First-principles data

formula	case	functional	remark	result
the aqueous equilibrium [Co(H2O)6]²⁺ + C6H18N4 ⇌ [Co(C6H18N4)(H2O)2]²⁺ + 4 H2O	ligand, in any protonation state: triethylenetetramine	PBE0-D3(BJ)/SMD//B3LYP-D4 with 12 explicit outer waters	the same calculation in ωB97M-V/SMD missed its lab check; the method's mean absolute error on like measurements is 3.3 log units	log10 of the complex formation constant at 25 °C 21.1
aqueous equilibrium [Zn(H2PO4)2(H2O)3] + H2PO4⁻ ⇌ [Zn(H2PO4)3(H2O)3]⁻	ligand, in any protonation state: phosphate	ωB97M-V/SMD//B3LYP-D4 with no outer waters	this method missed its lab check; the method's mean absolute error on like measurements is 9.3 log units	log10 of the complex formation constant at 25 °C 3.6; ΔrG⦵(25 °C) -20.3 kJ mol⁻¹
displacement of 3 H2O from aqueous [Ga(H2O)6]³⁺ by one C6H18N4 to form [Ga(C6H19N4)(OH)(H2O)2]³⁺	ligand, in any protonation state: triethylenetetramine	ωB97M-V/SMD//B3LYP-D4 with 12 explicit outer waters	this method missed its lab check; the method's mean absolute error on like measurements is 2.5 log units	log10 of the complex formation constant at 25 °C 22.2; ΔrG⦵(25 °C) -126.8 kJ mol⁻¹
displacement of 2 H2O from aqueous [Fe(H2O)6]³⁺ by one C4H2O4²⁻ ion to form [Fe(C4H2O4)(H2O)4]⁺	ligand, in any protonation state: maleate	PBE0-D3(BJ)/SMD//B3LYP-D4 with 12 explicit outer waters	the same calculation in ωB97M-V/SMD missed its lab check; the method's mean absolute error on like measurements is 3.3 log units	log10 of the complex formation constant at 25 °C 9.8
binding of the H3SiO4⁻ anion to [Bi(H3SiO4)(H2O)7]²⁺ yielding [Bi(H3SiO4)2(H2O)3]⁺ + 4 H2O in water	ligand, in any protonation state: silicate	PBE0-D3(BJ)/SMD//B3LYP-D4 with no outer waters	the same calculation in ωB97M-V/SMD missed its lab check; the method's mean absolute error on like measurements is 10.0 log units	log10 of the complex formation constant at 25 °C 19.0
binding of C3H2O4²⁻ to [Pd(C3H2O4)(H2O)2] in water to give [Pd(C3H2O4)2]²⁻ and 2 H2O	ligand, in any protonation state: malonate	DLPNO-CCSD(T)/CBS//B3LYP-D4 plus ωB97M-V/SMD solvation with no outer waters	the same calculation in ωB97M-V/SMD missed its lab check; the method's mean absolute error on like measurements is 9.5 log units	log10 of the complex formation constant at 25 °C 16.2